| Crystal | Symmetry | Functional | Calculated band gap [eV] |
|---|---|---|---|
| Tl3U3SnS8 | R-3m | r2SCAN+rVV10 | 0.00 |